DFT results

formula  system  functional  remark  result
Li_Ir substitutional defect in amorphous Ir45Ta55  mean over sites  RPBE on r2SCAN geometries  not checked against measurements; a learned potential made the glass; only 2 sites gave a value; sites were chosen for an easy hop of the host's atom  E_bind to an adjacent Ir vacancy (> 0 for attraction) -0.22 eV
Bi on Ir's site in amorphous Ir45Ta55  mean over sites  RPBE on r2SCAN geometries  not checked against measurements; a learned potential made the glass; only 1 site gave a value; sites were chosen for an easy hop of the host's atom  E_bind to an adjacent Ir vacancy (> 0 for attraction) 0.31 eV; migration barrier into a neighboring Ir vacancy 0.28 eV